DFT results

DFT-r2SCAN gives an In atom (with a share of the trapped electrons; neighbours O at 2.16, 2.18, 2.43 and 2.59 Å; nearest metal Ga at 2.75 Å; 1.73 Å from the defect) at an O vacancy holding one H (charge -1; as H on metal; the missing O was bonded to 1 In, 1 Ga and 1 Zn; nearest metals Ga at 1.4 Å, In at 1.7 Å, Zn at 2.2 Å, Zn at 3.3 Å and In at 3.5 Å) in amorphous InGaZnO4 (remark: a learned potential made the glass; metals trap two of the electrons, and in HSE06 such forms are almost never as stable as charge +1) a gain of s electrons in the atom's sphere (relative to the same atom without the defect) of 0.17.